First-principles data

Ti4Co7Ge6 (Im-3m), Re substituting for Ti, 1 in 8
functional: hybrid DFT (HSE06)
N(E) within ~0.4 eV of EF: 0.440 states/eV per atom

Ba2 S1 Se3 Si1 (#11), Vac_Ba⁰ defect (11-fold site), 28 atoms per supercell
functional: DFT (r2SCAN)
mean radial displacement of the defect's first coordination shell (positive outward): 0.050 angstrom
greatest distance moved by any host atom: 0.380 angstrom